Simulation summary

BaCuN (C2/c) / r2SCAN meta-GGA / density: 5.75 g/cm³ / energy above competing phases: -38 meV/atom / cohesive energy: 4.06 eV/atom / states at Fermi level: 0.02 per eV per atom